compound; symmetry; case; method; minimum frequency of the Γ-point optical and cell-doubling zone-boundary phonons (r2SCAN) [cm⁻¹]
Ag3GeO4; P-1; element: Ag; r²SCAN; 24